At the r2SCAN+rVV10 level, Pnma IrSi (011) grown on Fdd2 Y3Ge5 (010) shows a W_sep of 2.28 J m⁻², a closest atomic contact across the interface of 2.48 Å and a contact potential difference Φ(film) − Φ(substrate) of 1.19 eV.
At the r2SCAN+rVV10 level, Pbam Bi2Al4O9 (001) grown on Pnma LaAsTe (001) shows a W_sep of 1.06 J m⁻², a closest atomic contact across the interface of 2.30 Å and an interfacial dipole shift of -0.71 eV.
At the r2SCAN+rVV10 level, Cmc2_1 SrBi2Ta2O9 (100) grown on Fm-3m LiF (100) shows a W_sep of 0.59 J m⁻², a closest atomic contact across the interface of 1.96 Å and an interfacial dipole shift of 1.23 eV.
According to r2SCAN+rVV10, Pm-3m HoHg (100) grown on Pbca HfO2 (010) (remark: this method failed a lab check: work of separation) has a W_sep of 3.62 J m⁻².
At the r2SCAN+rVV10 level, Pmn2_1 Cu2MgSiS4 (110) grown on Pna2_1 ZnSiN2 (100) shows a W_sep of 1.03 J m⁻², a closest atomic contact across the interface of 1.88 Å and an interfacial dipole shift of 0.17 eV.
At the r2SCAN+rVV10 level, P6_3/mmc MnTe (0001) grown on P-3m1 La2O2Se (0001) shows a W_sep of 0.29 J m⁻², a closest atomic contact across the interface of 3.50 Å and an interfacial dipole shift of 0.11 eV.
At the r2SCAN+rVV10 level, P6_3mc CdS (0001)A grown on P-3m1 BaMg2Bi2 (0001) shows a W_sep of 0.94 J m⁻², a closest atomic contact across the interface of 2.59 Å and an interfacial dipole shift of 0.70 eV.
At the r2SCAN+rVV10 level, Cr(110) on Ta-ended Ta2AlC(0001) (211 MAX structure) shows a W_sep of 4.64 J m⁻², an adhesion energy W_ad (capped at twice the metal's surface energy) of 4.64 J m⁻² and a vertical distance across the interface of 2.39 Å.
At the r2SCAN+rVV10 level, Pca21 HfO2(110) on Cc Cu2SiS3(010) shows a W_sep of 1.70 J m⁻², a closest atomic contact across the interface of 1.66 Å and an interfacial dipole shift of -2.54 eV.
At the r2SCAN+rVV10 level, Fm-3m Na2S(111) on P63/mmc BaAgP(0001) shows a W_sep of 0.92 J m⁻², a closest atomic contact across the interface of 2.94 Å and an interfacial dipole shift of -0.09 eV.
According to r2SCAN+rVV10, Fm-3m Co2MnAl (100) grown on I4/mmm Ba2ZrO4 (001) (remark: this method failed a lab check: work of separation) has a W_sep of 1.53 J m⁻².
At the r2SCAN+rVV10 level, Rh(001) on Si-ended W5Si3(110) (W5Si3 structure) (remark: this method failed its lab check) shows a W_sep of 4.89 J m⁻², an adhesion energy W_ad (capped at twice the metal's surface energy) of 4.89 J m⁻² and an equilibrium contact angle of 54 °.